Calculated properties

r2SCAN+rVV10 gives the reaction Hf(NMe2)4 → C8H23HfN4* + H* (by C-H scission; Hf(NMe2)4 = tetrakis(dimethylamido)hafnium) at a full inhibitor layer of ethanethiol (bound by EtSH → C2H5S* + ½ H2; 6.3 per nm²), less one molecule per cell, on bare ruthenium(0001) (1.57 nm² supercell) (remark: not checked against measurements; a product has no bond to the surface, and might desorb) a ΔEr for forming the adsorbed products from the non-interacting reactants of 0.45 eV.